DFT results

| Crystal | System | Theory | Remark | Quadrupole coupling constant of ⁶⁷Zn [MHz] | Spin-up minus spin-down electron count in the atom's Voronoi cell [electrons] |
|---|---|---|---|---|---|
| zincite (ZnO) | Na incorporated on the Zn sublattice complexed with Na incorporated on the Zn sublattice, charge -1, spin 1/2, about Cs symmetry, nucleus: Zn with 4 O at 1.94 to 1.98 Å, 1.98 Å from the atom with the most spin, mean of 2 alike | PBEsol on HSE06 geometries | another electronic state than HSE06's | 9.49 | 0.015 |